DFT results

crystal & space group & case & method & theoretical E$_{gap}$ [eV] \\
\hline
Ga3As2Sb & P63mc & on the lattice of Al3As2Sb & HISS & 0.54 \\